r2SCAN-D4//ωB97X-D3(BJ) predicts that the gas-phase dissociative ionization e⁻ + As(SH) → As + SH⁺ + 2 e⁻ (remark: not checked against measurements) has a 0 K thermochemical threshold energy of 12.98 eV.
B2GP-PLYP-D3(BJ)//ωB97X-D3(BJ) gives the gas-phase dissociative electron attachment e⁻ + InHMe2 → InHMe + CH3⁻ (remark: not checked against measurements) a 0 K thermochemical threshold energy of 2.71 eV.
CCSD(T)//ωB97X-D3(BJ) gives the reaction SrCl2(g) + e⁻ → SrCl⁻(g) + Cl(g) (remark: not checked against measurements) a 0 K thermochemical threshold energy of 3.61 eV.
B2GP-PLYP-D3(BJ)//ωB97X-D3(BJ) gives the gas-phase ion-pair formation e⁻ + WOCl4(OMe2) → WOCl3(OMe2)⁺ + Cl⁻ + e⁻ (remark: not checked against measurements) a 0 K thermochemical threshold energy of 6.67 eV.
CCSD(T)//ωB97X-D3(BJ) predicts that the gas-phase dissociative ionization e⁻ + TiCl(OMe)2 → TiCl(OMe)⁺ + OCH3 + 2 e⁻ (remark: not checked against measurements) has a 0 K thermochemical threshold energy of 12.00 eV.
ωB97M-V//ωB97X-D3(BJ) gives electron-impact cracking of Fe(CO)2(NO) gas to Fe(CO)(NO)⁺ + CO + 2e⁻ (remark: not checked against measurements; spin-contaminated; a ground state's spin is unsure) a 0 K thermochemical threshold energy of 8.21 eV.
PBE0-D3(BJ)//ωB97X-D3(BJ) gives the gas-phase dissociative electron attachment e⁻ + CrI → Cr⁻ + I (remark: not checked against measurements; includes a large, rough spin-orbit shift) a 0 K thermochemical threshold energy of 2.28 eV.
r2SCAN-D4//ωB97X-D3(BJ) gives the gas-phase dissociative ionization e⁻ + SiF4(PMe3) → SiF3(PMe3)⁺ + F + 2 e⁻ (remark: not checked against measurements) a 0 K thermochemical threshold energy of 11.35 eV.
ωB97M-V//ωB97X-D3(BJ) predicts that the gas-phase dissociative ionization e⁻ + Mo(O)H → MoO⁺ + H + 2 e⁻ (remark: not checked against measurements; a ground state's spin is unsure) has a 0 K thermochemical threshold energy of 10.53 eV.
r2SCAN-D4//ωB97X-D3(BJ) predicts that the gas-phase dissociative electron attachment e⁻ + ZrPhCl3 → ZrPhCl2 + Cl⁻ (remark: not checked against measurements) has a 0 K thermochemical threshold energy of 1.55 eV.
ωB97M-V//ωB97X-D3(BJ) predicts that the gas-phase electron-impact dissociative ionization SbH2Br + e⁻ → H⁺ + SbHBr + 2e⁻ (remark: not checked against measurements) has a 0 K thermochemical threshold energy of 16.11 eV.
B2GP-PLYP-D3(BJ)//ωB97X-D3(BJ) predicts that the gas-phase dissociative electron attachment e⁻ + SnH(OMe)3 → Sn(OMe)3 + H⁻ (remark: not checked against measurements) has a 0 K thermochemical threshold energy of 2.39 eV.
r2SCAN-D4//ωB97X-D3(BJ) predicts that the gas-phase ion-pair formation e⁻ + ZrCpF2 → ZrCpF⁺ + F⁻ + e⁻ (remark: not checked against measurements) has a 0 K thermochemical threshold energy of 9.56 eV.
PBE0-D3(BJ)//ωB97X-D3(BJ) gives ion-pair dissociation of gaseous FeF into Fe⁺ and F⁻ by electron impact (remark: not checked against measurements; a ground state's spin is unsure) a 0 K thermochemical threshold energy of 9.20 eV.
r2SCAN-D4//ωB97X-D3(BJ) predicts that the gas-phase dissociative electron attachment e⁻ + SiHBrI → SiBrI + H⁻ (remark: not checked against measurements) has a 0 K thermochemical threshold energy of 1.57 eV.
r2SCAN-D4//ωB97X-D3(BJ) predicts that the gas-phase dissociative ionization e⁻ + Ge(OH)(OtBu) → Ge(OtBu)⁺ + OH + 2 e⁻ (remark: not checked against measurements) has a 0 K thermochemical threshold energy of 10.64 eV.
PBE0-D3(BJ)//ωB97X-D3(BJ) gives the gas-phase dissociative electron attachment e⁻ + Mn(OAc)2 → Mn(OAc)⁻ + OAc (remark: not checked against measurements) a 0 K thermochemical threshold energy of 3.97 eV.
B2GP-PLYP-D3(BJ)//ωB97X-D3(BJ) gives the gas-phase dissociative ionization e⁻ + Ru(NH2) → Ru + NH2⁺ + 2 e⁻ (remark: not checked against measurements; an atom's spin-orbit lowering may be too small) a 0 K thermochemical threshold energy of 13.72 eV.
B2GP-PLYP-D3(BJ)//ωB97X-D3(BJ) predicts that ion-pair dissociation of gaseous SnO into Sn⁺ and O⁻ by electron impact (remark: not checked against measurements) has a 0 K thermochemical threshold energy of 11.20 eV.
B2GP-PLYP-D3(BJ)//ωB97X-D3(BJ) gives the gas-phase ion-pair formation e⁻ + Ge2H4 → GeH2⁺ (as loosely held pieces) + GeH2⁻ + e⁻ (parent molecule: digermene) (remark: not checked against measurements) a 0 K thermochemical threshold energy of 9.65 eV.
B2GP-PLYP-D3(BJ)//ωB97X-D3(BJ) predicts that dissociative electron ionisation of an isolated WF5Cl molecule into WF5⁺, atomic chlorine and 2 outgoing electrons (remark: not checked against measurements) has a 0 K thermochemical threshold energy of 12.32 eV.
CCSD(T)//ωB97X-D3(BJ) predicts that the gas-phase dissociative electron attachment e⁻ + TeCl(OiPr) → TeCl⁻ + OiPr (remark: not checked against measurements) has a 0 K thermochemical threshold energy of 0.09 eV.
B2GP-PLYP-D3(BJ)//ωB97X-D3(BJ) gives the gas-phase ion-pair formation e⁻ + HfCpMe2 → HfMe2⁺ + Cp⁻ + e⁻ (remark: not checked against measurements) a 0 K thermochemical threshold energy of 9.07 eV.
ωB97M-V//ωB97X-D3(BJ) gives the gas-phase dissociative ionization e⁻ + BH3(OMe2) → BH3⁺ + Me2O + 2 e⁻ (remark: not checked against measurements) a 0 K thermochemical threshold energy of 12.65 eV.
ωB97M-V//ωB97X-D3(BJ) predicts that the gas-phase dissociative electron attachment e⁻ + SnMe2(vinyl) → SnMe2 + C2H3⁻ (remark: not checked against measurements) has a 0 K thermochemical threshold energy of 1.31 eV.
CCSD(T)//ωB97X-D3(BJ) predicts that the gas-phase dissociative ionization e⁻ + SiCp → Si + Cp⁺ + 2 e⁻ (remark: not checked against measurements) has a 0 K thermochemical threshold energy of 11.39 eV.
r2SCAN-D4//ωB97X-D3(BJ) gives the gas-phase dissociative electron attachment e⁻ + F3NO → NF3⁻ (much stretched) + O (remark: not checked against measurements) a 0 K thermochemical threshold energy of 1.85 eV.
B2GP-PLYP-D3(BJ)//ωB97X-D3(BJ) predicts that the gas-phase dissociative ionization e⁻ + WOF4(NHMe2) → WF4(NHMe2) + O⁺ + 2 e⁻ (remark: not checked against measurements) has a 0 K thermochemical threshold energy of 21.13 eV.
ωB97M-V//ωB97X-D3(BJ) predicts that the gas-phase ion-pair formation e⁻ + AlH(NHtBu) → Al(NHtBu)⁺ + H⁻ + e⁻ (remark: not checked against measurements) has a 0 K thermochemical threshold energy of 8.72 eV.
ωB97M-V//ωB97X-D3(BJ) predicts that the gas-phase ion-pair formation e⁻ + BCl2(NMe2) → BCl2⁺ + NMe2⁻ + e⁻ (remark: not checked against measurements) has a 0 K thermochemical threshold energy of 12.16 eV.
r2SCAN-D4//ωB97X-D3(BJ) predicts that the gas-phase dissociative electron attachment e⁻ + SbEtCl2 → SbCl2⁻ + C2H5 (remark: not checked against measurements; a ground state's spin is unsure) has a 0 K thermochemical threshold energy of 0.43 eV.
B2GP-PLYP-D3(BJ)//ωB97X-D3(BJ) gives the gas-phase ion-pair formation e⁻ + AlH(NHMe) → AlH⁻ + NHMe⁺ (rearranged) + e⁻ (remark: not checked against measurements) a 0 K thermochemical threshold energy of 8.65 eV.